Calculated properties

formula & space group & case & theory & theoretical E$_{g}$^dir [eV] \\
\hline
zinc-blende tin monocarbide & - & +1.6% [110] uniaxial strain & HSE06@PBE & 1.413 \\
WMoO6 & Amm2 & at 1.5 GPa & PBEsol & 1.408 \\